Simulation summary

crystal & symmetry & experiment & method & calculated smallest direct gap [eV] \\
\hline
rhombohedral bismuth(III) oxide & R$\bar{3}$c & Bi2O3 (β, tetragonal, P-421c): band gap = 2.58 eV & HSE03 & 3.490 \\